Computed values

* Co3 Fe1 Y2 (10-10) surface (P63/mmc), 13.2-Å-thick slab: HISS (remark: doubtful: the cells may be in different spin or electronic states, so their differences needn't come from the stated change) net spin moment 1.05 Bohr magnetons per atom
* As1 In1 (001) surface (P42/mnm), 10.8-Å-thick slab: PBEsol+D3(BJ) ionization energy 4.76 eV; vs observed: As1 In1 (F-43m): ionisation energy = 5.3 eV (photoemission threshold)
* α-NiMoO4, substitutional tantalum impurity at the molybdenum site (site 1 of 2), 1 of 4 replaced: vdW-DF2 (remark: doubtful: it includes the strain energy of another functional's geometry) substitution energy -1.66 eV
* Mg1 S2 Se2 Zn3 (P3m1), neutral selenium-on-sulfur antisite defect (site 2 of 4), supercell size: 64 atoms: SOGGA calculated widest band gap in the vicinity of the Fermi level 1.329 eV, calculated energy gap between occupied and unoccupied states 1.329 eV
* B1 Co2 Sc1 Si1 (I4mm): HSE calculated VBM–CBM gap 0.00 eV
* Cl1 Hg2 O1 (C2/c), neutral missing oxygen atom, supercell size: 32 atoms: HSE calculated widest band gap in the vicinity of the Fermi level 2.111 eV, calculated energy gap between occupied and unoccupied states 2.111 eV
* Ca3 Pd2 Sn3 (010) surface (C2/m), 11.5-Å-thick slab: HSE12s calculated VBM–CBM gap 0.00 eV
* Ca2Mg3Zn (R-3m), neutral Mg vacancy, 24-atom cell, from the pure elements: r2SCAN+D3(BJ) (remark: doubtful) formation energy 1.10 eV
* Nb1 Sc1 Si1 (P4/nmm): r²SCAN volume per atom 18.6 Å3/atom
* V8Cr (I4/mmm), (100) surface, 13.3 Å film: r²SCAN surface energy σ 2.60 J m-2
* K2 Li1 Sb1 (Cmcm), neutral missing lithium atom, 32-atom supercell, elemental reference states: r²SCAN (remark: doubtful) formation energy 1.57 eV
* Mo3Cr (Pm-3n), neutral Mo vacancy, 32-atom cell: GGA-PBEsol N(E) within ~0.4 eV of EF 0.852 states/eV per atom
* Mn3 Pt1 (111) surface (Pm-3m), 8.3-Å-thick slab: GGA-PBEsol (remark: doubtful) surface energy σ 2.44 J m-2
* D024 TiPd3, substitutional barium impurity at the titanium site (site 2 of 2), 1 of 12 replaced: r²SCAN (remark: doubtful: the average over energy may be far from the value at the Fermi level itself, and can even change the other way) N(E) within ~0.4 eV of EF 0.283 states/eV per atom
* Al1 As1 O4 (100) surface (P21), 13.3-Å-thick slab: r²SCAN (remark: doubtful: a missing or small moment may come from starting with too little spin, or none) electron work function 7.57 eV
* Ag2Cu (Fmmm): HSE (remark: doubtful: it includes the strain energy of another functional's geometry) formation energy 0.05 eV atom⁻¹